- monoclinic zirconium(IV) oxide in P21/c, #14, Zr-site Ga paired with an O monovacancy, charge -2, spin 1/2, on the O site with 3 Zr at a mean 2.09 Å, about C1 symmetry, nucleus: Zr with 7 O at 2.09 to 2.27 Å, 3.36 Å from the atom with the most spin: HSE06 (remark: hardly checked against measurements for such a metal; much of the isotropic part may be the PAW potential's error; the isotropic part is numerically unsure by about 3 MHz; the orbital term is left out, and may be large; the isotropic part lacks core polarization) ⁹¹Zr isotropic hyperfine coupling constant 16.4 MHz
- cubic nickel disilicide in Fm-3m, #225, vacancy-mediated migration of Rh, on the Si sublattice, in a pair with one Si vacancy: optB86b-vdW on r2SCAN geometries (remark: not checked against measurements; a lower, disordered structure isn't counted; may not be converged with the cell's size) vacancy–solute binding energy, positive for attraction -0.31 eV
- the reaction Mo(CO)* → Mo* + CO* on Mo/Si-terminated tetragonal MoSi2(110): r2SCAN+rVV10//rev-vdW-DF2 (remark: this method puts whole depositions too far uphill) ΔE_rxn (species adsorbed separately) 0.02 eV
- gaseous NiF(iPr-amd), name: (N,N'-diisopropylacetamidinato)fluoronickel: binary-encounter-Bethe (BEB) theory on G0W0 levels//ωB97X-D3(BJ) (remark: not checked against measurements) total electron impact ionisation cross-section at 70 eV 29.5 Å², total electron impact ionisation cross-section at 100 eV 29.7 Å², total electron impact ionisation cross-section at 200 eV 24.9 Å², total electron impact ionisation cross-section at 500 eV 15.4 Å², total electron impact ionisation cross-section at 1000 eV 9.59 Å²
- reaction Al(C2H5)2(Cp)* → Al(C2H5)2* + (Cp)* on Al/Cu-terminated θ-CuAl2(101): r2SCAN+rVV10//rev-vdW-DF2 (remark: the same calculation in rev-vdW-DF2 missed its lab check) activation barrier relative to the adsorbed reactant 0.40 eV, apparent activation barrier, referenced to the gas-phase reactant -1.16 eV
- C2H4NO2⁻ binding to [Ir(H2O)6]³⁺ in water to give [Ir(C2H4NO2)(H2O)4]²⁺ with release of 2 H2O, ligand, in any protonation state: glycinate: r2SCAN-D4/SMD//B3LYP-D4 with no outer waters (remark: the same calculation in ωB97M-V/SMD missed its lab check; the method's mean absolute error on like measurements is 10.1 log units) log stability constant (log₁₀ K) at 25 °C 32.2
- single Bi adatom at a type-A step edge (square microfacet) of Rh(111): PBEsol d(Rh)_min at the bottom of the step 2.77 Å, AIM atomic charge at the step's foot 0.48 e, Hirshfeld local magnetic moment magnitude at the bottom of the step 0.00 μB
- amorphous mixed oxide of indium, gallium and zinc in the atomic proportions 5:1:3, O atom (bonded to 1 In, 1 Ga and 2 Zn; 3.21 Å from the defect) at an O vacancy holding one H (charge +1; as H on metal; the missing O was bonded to 2 In and 2 Zn; nearest metals Zn at 1.9 Å, Zn at 2.0 Å, In at 2.2 Å, In at 2.4 Å and Ga at 3.3 Å): LAK on r2SCAN geometries (remark: such values missed their lab check; a learned potential made the glass) ¹⁷O NMR quadrupolar coupling parameter C_Q -1.84 MHz